Computed values

C on O's site near the interface of amorphous Al2O3 on amorphous InGa3Zn2O8 (1.0 Å into the amorphous InGa3Zn2O8 from interface 1) was studied in TASK (remark: one site in one model; the glass itself may hold the carrier; includes a wider rearrangement of the stack; the same calculation in HSE06 missed its lab check), where its (0/-2) charge transition level above the VBM of amorphous InGa3Zn2O8 equals 2.05 eV.